First-principles data

Crystal; System; Theory; Result
β-Si3N4(0001) with 6.0 NH2 and 6.0 NH per nm²; "etch step (*N)2(*NH)GeF + HF(g) → (*N)2GeF2···*NH2 (HF adding across the Ge-N back bond (to *NH); Ge in place of the reacting Si atom), 1.50 nm² cell"; r2SCAN+rVV10; "Ge–F distance of the newly created bond at the product geometry 1.84 Å; N–H distance of the newly created bond at the product geometry 1.04 Å"
mono-F-terminated Si(100)-(2×1) (one F bonded to each dimer atom); "etch step (*Ge)SiF3 + F2(g) → *GeF + SiF4(g) (F2 breaking the last Si-Ge back bond; once the site has reacted with 2 F2; Ge in place of two of the site's Si neighbours), 1.18 nm² cell"; r2SCAN+rVV10; equilibrium length of the newly formed Ge-F bond in the optimized product structure 1.78 Å
Ge(110), with one H on each top Ge atom; etch step (*Ge)(*GeH)2GeF + HF(g) + NH3(g) → (*Ge)(*GeH)GeF2 + *GeH2 + NH3(g) (HF breaking the Ge-Ge chain bond, with NH3 as the proton's relay), 1.36 nm² cell; r2SCAN+rVV10; "Ge–F distance of the newly created bond at the product geometry 1.76 Å; Ge–H distance of the newly created bond at the product geometry 1.55 Å"